Simulation summary

1:5 reaction of gaseous WO2Cl2 and SiH2Cl2 yielding one formula unit of solid WSi2 plus SiCl2(g), 2 SiO(g) and 10 HCl(g) by optB88-vdW//rev-vdW-DF2 (remark: this method missed its lab check, putting depositions too far uphill) → electronic reaction energy ΔEr 10.65 eV, reaction Gibbs energy at 200 °C with all gaseous species at partial pressures of 1 bar 6.08 eV, reaction Gibbs energy at 300 °C with all gaseous species at partial pressures of 1 bar 5.18 eV, reaction Gibbs energy at 400 °C with all gaseous species at partial pressures of 1 bar 4.29 eV
the reaction RuF5(g) + 5/2 SiH(CH3)3(g) → Ru(s) + 5/2 SiF(CH3)3(g) + 5/2 HF(g) by optB88-vdW//rev-vdW-DF2 (remark: this method missed its lab check, putting depositions too far uphill) → electronic reaction energy ΔEr -7.63 eV, reaction Gibbs energy at 200 °C with all gaseous species at partial pressures of 1 bar -8.29 eV, reaction Gibbs energy at 300 °C with all gaseous species at partial pressures of 1 bar -8.45 eV, reaction Gibbs energy at 400 °C with all gaseous species at partial pressures of 1 bar -8.62 eV